Cl/α-cristobalite SiO2(101) at a coverage of 4.9 nm⁻², etch step (*O)2SiCl2 + HCl(g) + H2O(g) → (*O)SiCl3 + *OH + H2O(g) (HCl breaking the Si-O back bond, with H2O as the proton's relay; once the site has reacted with 1 HCl), 1.63 nm² surface cell by r2SCAN+rVV10 (remark: not checked against measurements) => combined adsorption energy E_ads of both molecules in the pre-reaction complex (negative if favourable) -0.66 eV, energy of reaction for infinitely separated reactants and products 0.81 eV, rxn energy (sep. reactants → sep. products, best site found) -0.02 eV, energy of reaction from infinitely separated reactants to surface-bound products prior to desorption 0.21 eV
amorphous Si2N2O with 1.7 × 10¹⁴ NH2/cm², 3.4 × 10¹⁴ OH/cm² and 3.4 × 10¹⁴ NH/cm², etch step (*NH)2(*O)SiF + HF(g) + NH3(g) → (*NH)(*O)SiF2 + *NH2 + NH3(g) (HF breaking the Si-N back bond, with NH3 as the proton's relay), initial-state bond distances at the Si site: 1.59 Å to F, 1.64 Å to O, 1.69 and 1.71 Å to N, with the 1.71 Å bond breaking, surface cell of 1.18 nm² by rev-vdW-DF2//r2SCAN+rVV10 (remark: not checked against measurements; a proton is already shared or passed in the adsorbed state; one patch of a glass that a learned potential made; one site of one small amorphous model; the surface is metastable, as it has a lower form) => combined adsorption energy E_ads of both molecules in the pre-reaction complex (negative if favourable) -1.58 eV
a-Si3N4 surface at coverages of 4.3 nm⁻² for NH2 and 4.3 nm⁻² for NH, etch step (*N)2(*NH)SiF + HF(g) + HF(g) → (*N)(*NH)SiF2 + *NH + HF(g) (HF breaking the Si-N back bond (to *N), with a second HF as the proton's relay), reacting Si: initial d(Si-F) = 1.61 Å, d(Si-N) = 1.70, 1.78, 1.82 Å, 1.78 Å bond broken, 1.16 nm² supercell by r2SCAN+rVV10 (remark: not checked against measurements; a proton is already shared or passed in the adsorbed state; one patch of a glass that a learned potential made; one site of one small amorphous model; the surface is metastable, as it has a lower form) => combined adsorption energy E_ads of both molecules in the pre-reaction complex (negative if favourable) -1.82 eV
(2×1)-reconstructed Ge(100) with SH/H-capped dimers (one of each per dimer), every SH on the same side of the row, etch step (*Ge)2(*GeH)Ge(SH) + HF(g) + H2O(g) → (*Ge)(*GeH)GeF(SH) + *GeH + H2O(g) (HF breaking the Ge-Ge back bond, with H2O as the proton's relay), site Ge, bonds at the start: S 2.26 Å, Ge 2.45 Å, Ge 2.46 Å, Ge 2.50 Å, 1.28 nm² cell by HSE06-D3(BJ)//r2SCAN+rVV10 (remark: not checked against measurements) => combined adsorption energy of the two reactant molecules before reaction (negative = exothermic) -1.02 eV, reaction energy at infinite separation of both reactants and products 0.60 eV, most favorable ΔE_r among the sites examined, with reactants and products both at infinite separation 0.38 eV, energy change from the separated reactants to the products as adsorbed, desorption not included 0.15 eV
Si(111):OH (one OH bound to each first-layer Si), etch step (*Si)3Si(OH) + HF(g) + H2O(g) → (*Si)3SiF + H2O(g) + H2O(g) (HF replacing OH, with H2O as the proton's relay), 1.15 nm² surface cell by HSE06-D3(BJ)//r2SCAN+rVV10 (remark: not checked against measurements) => combined adsorption energy E_ads of both molecules in the pre-reaction complex (negative if favourable) -1.63 eV, energy of reaction for infinitely separated reactants and products -0.26 eV, energy of reaction from infinitely separated reactants to surface-bound products prior to desorption -1.38 eV, energy change on desorption of both gaseous product molecules 1.12 eV
Si0.5Ge0.5(100)-(2×1), with one H on each dimer atom, etch step (*Si)2Si(OH)2 + H2O(g) + H2O(g) → (*Si)Si(OH)3 + *SiH + H2O(g) (H2O breaking the Si-Si back bond, with a second H2O as the proton's relay; once the site has reacted with 1 H2O), at the Si that starts bonded to O at 1.64, O at 1.65, Si at 2.36 and Si at 2.36 Å, whose 2.36 Å bond breaks, 1.22 nm² cell by HSE06-D3(BJ)//r2SCAN+rVV10 (remark: not checked against measurements; one random arrangement of the alloy) => combined adsorption energy E_ads of both molecules in the pre-reaction complex (negative if favourable) -1.04 eV, energy of reaction for infinitely separated reactants and products -0.69 eV, rxn energy (sep. reactants → sep. products, best site found) -0.77 eV, energy of reaction from infinitely separated reactants to surface-bound products prior to desorption -0.98 eV, desorption energy E_des of the volatile product 0.29 eV